Calculated properties

According to GFN1-xTB (tight binding), Ga3BAs4 (P-43m) has a bulk modulus of 69 GPa.
At the SevenNet-0 (machine-learned potential) level, cubic BTO (4 GPa, relaxed from I4/mcm) shows a bulk modulus of 177 GPa. As measured, BaTiO3 (cubic perovskite, Pm-3m) at ambient pressure has a bulk modulus of 200 GPa.
At the PET-MAD-S 1.6 (machine-learned potential) level, rhombohedral CdPbTe2 (R-3m) shows a bulk modulus of 43 GPa.
According to MACE-MPA-0 (machine-learned potential), rhombohedral C5Si4Ti (R3m) has a bulk modulus of 197 GPa.
According to r2SCAN, nickel has a bulk modulus of 217 GPa. Experimentally, Ni (Fm-3m) has a bulk modulus of 176 GPa (polycrystal, annealed, commercial purity).
According to LDA, trigonal AlAsGaSb (P3m1) has a bulk modulus of 64 GPa.
At the optB88-vdW level, cubic platinum disulfide (Pa-3) shows a bulk modulus of 135 GPa.
At the MACE-MPA-0 (machine-learned potential) level, orthorhombic lithium orthosilicate (Cmcm) shows a bulk modulus of 88 GPa.
According to r2SCAN, tetragonal GeO8SnZr2 (I-42m) has a bulk modulus of 217 GPa.
At the r2SCAN+rVV10 level, tetragonal MgO2Pb (P4mm) shows a bulk modulus of 34 GPa.
At the SevenNet-l3i5 (machine-learned potential) level, trigonal Si5Sn7 (P3m1) shows a bulk modulus of 53 GPa.
At the PBEsol level, tetragonal barium iron niobate (P4/mmm) shows a bulk modulus of 142 GPa.
At the MACE-MPA-0 (machine-learned potential) level, monoclinic CoGe2Ni3Si2 (Pm) shows a bulk modulus of 156 GPa.
According to LDA, trigonal AlAsIn2P2 (P3m1) has a bulk modulus of 71 GPa.
According to SevenNet-0 (machine-learned potential), tetragonal Au2Se4Sr (I4_1/a) has a bulk modulus of 37 GPa.
According to PET-OMat-S (machine-learned potential), IrNi (P4/mmm) has a bulk modulus of 266 GPa.